Calculated properties

According to WC, LiH2OCl in Cmcm (remark: without LO-TO splitting) has a highest Γ-point phonon frequency of 3234 1/cm.